Computed values

Task: estimate the r2SCAN meta-GGA result for Cs2HI [#127] (+1% biaxial strain in the (001) plane, other dimensions held).
Answer: avg. NN distance r_NN 3.322 Å, min. H–1NN distance 3.106 Å and longest H–X distance (X = first-shell neighbor) 3.106 Å

Q: What does HSE06 hybrid DFT give for hexagonal diamond silicon [#194] (+2.25% shear strain between [11-20] and [0001])?
A: The avg. NN distance r_NN is 2.345 Å, the min. Si–1NN distance is 2.345 Å and the longest Si–X distance (X = first-shell neighbor) is 2.369 Å.

Q: What does r2SCAN meta-GGA give for Sr2PtCd3Ga4 [#115] (on the lattice of Sr2PtZn3Ga4)?
A: The avg. NN distance r_NN is 2.703 Å and the average first-shell bond length around the Cd site is 2.586 Å.

Task: estimate the r2SCAN meta-GGA result for MoAu5 [#65] (remark: not the ground state; doubtful).
Answer: avg. NN distance r_NN 2.847 Å, lattice parameter b 12.15 Å and c-axis length 4.057 Å

Task: estimate the HSE06 hybrid DFT result for Fr2NaLiSe2 [#115] (+3% uniaxial strain along [100], other dimensions held).
Answer: avg. NN distance r_NN 3.131 Å, min. Na–1NN distance 2.851 Å and longest Na–X distance (X = first-shell neighbor) 2.901 Å

Q: What does DFT (PBEsol) give for MnFe3Co3Ni [#25] (on the lattice of MnFe3Pt3Ni)?
A: The avg. NN distance r_NN is 2.584 Å and the mean Co-site bond distance (CN = 12) is 2.631 Å.

Q: What does r2SCAN meta-GGA give for ZrCo6P4 [#187] (+2.4% biaxial strain in the (10-10) plane, other dimensions held)?
A: The avg. NN distance r_NN is 2.255 Å, the min. P–1NN distance is 2.170 Å and the longest P–X distance (X = first-shell neighbor) is 2.379 Å.

Task: estimate the r2SCAN meta-GGA result for Y2CoAgO6 [R-3] (on the lattice of Y2CoCuO6).
Answer: avg. NN distance r_NN 1.925 Å and mean Ag-site bond distance (CN = 6) 2.075 Å

Q: What does r2SCAN meta-GGA give for Mo16AgAu [C2/m] (on the lattice of Ta16AgAu) (remark: doubtful: the cells may differ in a second way, such as a distortion that only some of them made, so their differences needn't come from the stated change)?
A: The avg. NN distance r_NN is 2.687 Å.

Q: What does r2SCAN meta-GGA give for AgTiSnS4 [#74] (+2% uniaxial strain along [001], other dimensions held)?
A: The avg. NN distance r_NN is 2.500 Å, the min. Ag–1NN distance is 2.517 Å and the longest Ag–X distance (X = first-shell neighbor) is 2.545 Å.

Task: estimate the DFT (PBEsol) result for MgCaSTe [#38] (on the lattice of MgCdSTe).
Answer: avg. NN distance r_NN 2.654 Å and mean Ca-site bond distance (CN = 6) 2.861 Å

Q: What does r2SCAN meta-GGA give for Ni4Cu5Sn3 [#156] (+1% biaxial strain in the (11-20) plane, other dimensions held)?
A: The avg. NN distance r_NN is 2.572 Å, the min. Cu–1NN distance is 2.552 Å and the longest Cu–X distance (X = first-shell neighbor) is 2.985 Å.

Task: estimate the r2SCAN meta-GGA result for LuCuO3 [#57] (+1.5% shear strain between [010] and [001]).
Answer: avg. NN distance r_NN 1.906 Å, min. Lu–1NN distance 2.247 Å and longest Lu–X distance (X = first-shell neighbor) 2.464 Å

Task: estimate the HSE06 hybrid DFT result for BaVO2H [#123] (on the lattice of SrVO2H).
Answer: avg. NN distance r_NN 2.058 Å and mean Ba-site bond distance (CN = 12) 2.720 Å

Task: estimate the r2SCAN meta-GGA result for MgZnO2 [I41/amd] (on the lattice of CdZnO2).
Answer: avg. NN distance r_NN 2.200 Å and mean Mg-site bond distance (CN = 6) 2.257 Å

Task: estimate the r2SCAN meta-GGA result for CoCuInSb [#10] (+1.6% uniaxial strain along [010], other dimensions held).
Answer: avg. NN distance r_NN 2.560 Å, min. Cu–1NN distance 2.517 Å and longest Cu–X distance (X = first-shell neighbor) 2.726 Å

Q: What does r2SCAN+D3(BJ) give for Ga3B5N5P3 [#156] (on the lattice of Al3B5N5P3)?
A: The avg. NN distance r_NN is 1.858 Å and the average first-shell bond length around the Ga site is 2.363 Å.

Q: What does r2SCAN meta-GGA give for Ti2TaMoGeSi [Pm] (+3.6% shear strain between [001] and [010])?
A: The avg. NN distance r_NN is 2.538 Å, the min. Ta–1NN distance is 2.608 Å and the longest Ta–X distance (X = first-shell neighbor) is 2.743 Å.

Q: What does rev-vdW-DF2 give for As4SeO7 [P-1] (on the lattice of P4SeO7)?
A: The avg. NN distance r_NN is 1.795 Å and the average first-shell bond length around the As site is 1.806 Å.

Task: estimate the r2SCAN meta-GGA result for Ta2Nb2C5 [#8] (+2.4% biaxial strain in the (001) plane, other dimensions held).
Answer: avg. NN distance r_NN 2.161 Å, min. C–1NN distance 2.142 Å and longest C–X distance (X = first-shell neighbor) 2.408 Å

Q: What does r2SCAN meta-GGA give for SrCuSe2 [#63] (+2.4% biaxial strain in the (001) plane, other dimensions held)?
A: The avg. NN distance r_NN is 2.597 Å, the min. Cu–1NN distance is 2.370 Å and the longest Cu–X distance (X = first-shell neighbor) is 2.440 Å.

Q: What does r2SCAN meta-GGA give for Li7Al [P-1] (on the lattice of Ag7Al)?
A: The avg. NN distance r_NN is 2.773 Å and the mean Li-site bond distance (CN = 12) is 2.892 Å.

Task: estimate the r2SCAN meta-GGA result for MgLa2Cu3Al4 [#115] (-3.6% biaxial strain in the (100) plane, other dimensions held).
Answer: avg. NN distance r_NN 2.596 Å, min. Al–1NN distance 2.371 Å and longest Al–X distance (X = first-shell neighbor) 2.636 Å

Task: estimate the DFT (PBEsol) result for AlC4O2F2 [#2] (on the lattice of TlC4O2F2).
Answer: avg. NN distance r_NN 1.387 Å and mean Al-site bond distance (CN = 10) 2.982 Å

Task: estimate the r2SCAN meta-GGA result for MnInGe [#107] (on the lattice of MnAlGe).
Answer: avg. NN distance r_NN 2.463 Å and mean In-site bond distance (CN = 10) 2.611 Å

Q: What does DFT (PBEsol) give for FeMoF6 [R-3] (on the lattice of CuMoF6)?
A: The avg. NN distance r_NN is 1.984 Å and the mean Fe-site bond distance (CN = 6) is 2.004 Å.

Q: What does r2SCAN meta-GGA give for VRh3 [#194] (on the lattice of VCu3)?
A: The avg. NN distance r_NN is 2.576 Å and the mean Rh-site bond distance (CN = 12) is 2.605 Å.

Q: What does r2SCAN meta-GGA give for In2GaPBi2 [#119] (+3.6% shear strain between [001] and [110])?
A: The avg. NN distance r_NN is 2.671 Å, the min. In–1NN distance is 2.621 Å and the longest In–X distance (X = first-shell neighbor) is 2.890 Å.

Task: estimate the r2SCAN meta-GGA result for W6CoPtNi4 [#38] (-4.5% biaxial strain in the (100) plane, other dimensions held).
Answer: avg. NN distance r_NN 2.515 Å, min. Pt–1NN distance 2.532 Å and longest Pt–X distance (X = first-shell neighbor) 2.688 Å

Q: What does DFT (PBEsol) give for Mn3Pt4Ni [#65] (+3.6% uniaxial strain along [100], other dimensions held)?
A: The avg. NN distance r_NN is 2.696 Å, the min. Mn–1NN distance is 2.688 Å and the longest Mn–X distance (X = first-shell neighbor) is 2.736 Å.

Q: What does r2SCAN meta-GGA give for In3ScO6 [#148] (+1.8% shear strain between [11-20] and [0001])?
A: The avg. NN distance r_NN is 2.111 Å, the min. In–1NN distance is 2.124 Å and the longest In–X distance (X = first-shell neighbor) is 2.280 Å.

Q: What does r2SCAN meta-GGA give for Zr4Mo2C3 [#156] (on the lattice of Ta4Mo2C3)?
A: The avg. NN distance r_NN is 2.158 Å and the mean Zr-site bond distance (CN = 3) is 2.215 Å.